Task: estimate the LDA result for NaSr2AcTe3Se [Pm, no. 6].
Answer: excess enthalpy over a mechanical mixture of P2/m NaSr2AcTe4 and P2/m NaSr2AcSe4 3.266 meV atom⁻¹